First-principles data

Crystal & Space group & System & measured & Method & Work function [eV] \\
\hline
Pt4Fe & I4/m, #87 & (231) surface plane & - & r²SCAN & 5.2 \\
ZnBa & Pnma, #62 & (001) surface plane & - & r²SCAN & 2.6 \\
Ta5GaSn2 & I4/mcm & (411) surface & - & r²SCAN & 4.2 \\
Tm2Hg & Pnma & (012) surface & - & r2SCAN+rVV10 & 3.6 \\
Nd3Bi2Se & P-3m1 & (10-13) surface & - & r2SCAN+rVV10 & 3.3 \\
cuprostibite (dicopper antimonide) & - & (001) surface plane & - & PBEsol & 4.5 \\
VTa2C3 & C2/m, #12 & (131) surface plane & - & r²SCAN & 3.8 \\
Zr2CO & C2/c & (001) surface & - & r²SCAN & 2.4 \\
ZrHf2O & Cmmm, #65 & (021) surface plane & - & r²SCAN & 3.6 \\
GaNi5Fe2 & Fmmm, #69 & (111) surface plane & - & r²SCAN & 4.5 \\
C15b Cu5Zr & - & (100) surface plane & - & r²SCAN & 4.6 \\
ZnHf5Sb3 & P63/mcm, #193 & (0001) surface plane & - & r2SCAN+rVV10 & 3.5 \\
GdIr2Si2 & P4/nmm & (103) surface & - & r2SCAN+rVV10 & 4.3 \\
Al5Ni2Zr & I4/mmm, #139 & (101) surface plane, NM calculation & - & r2SCAN+rVV10 & 4.6 \\
Pd4AuB & C2/m & (110) surface & - & r²SCAN & 4.8 \\
Fe3Mn & Pm-3n, #223 & (111) surface plane & - & r²SCAN & 4.0 \\
Zn10LaCa & P6/mmm, #191 & (10-11) surface plane & - & r²SCAN & 3.7 \\
Rh2SrSb2 & P4/nmm, #129 & (100) surface plane & - & r2SCAN+rVV10 & 4.0 \\
ErMnAl & Imma & (121) surface & - & r²SCAN & 3.6 \\
A15 OsMo3 & Pm-3n, #223 & (321) surface plane & - & r²SCAN & 4.3 \\
face-centered cubic zirconium & - & (331) surface plane & Zr (P63/mmc): work function 4.05 eV (thermionic) & r²SCAN & 3.5 \\
maslovite (PtBiTe) & - & (201) surface plane & - & r2SCAN+rVV10 & 4.7 \\
SnCdGd & P63/mmc, #194 & (11-22) surface plane & - & r²SCAN & 4.0 \\
Ni3RhGa4 & P4/mmm & (110) surface, no spin & - & PBEsol & 4.8 \\
Zr2Te3 & R-3, #148 & (11-20) surface plane & - & r²SCAN & 4.7 \\
Y2NiP2 & P63/mmc & (10-14) surface, no spin & - & r²SCAN & 3.6 \\
Ta2Co3Si & P63/mmc & (21-30) surface & - & r²SCAN & 4.3 \\
B2 FeV & - & (211) surface plane & - & r²SCAN & 4.0 \\
Tb2Al & Pnma & (102) surface & - & r²SCAN & 2.8 \\
GdCo3B2 & P6/mmm & (10-11) surface & - & r²SCAN & 3.8 \\
Pd2Ge & I4/mmm, #139 & (101) surface plane & - & r²SCAN & 4.4 \\
PtLaBa2 & P4/nmm, #129 & (001) surface plane & - & r2SCAN+rVV10 & 2.6 \\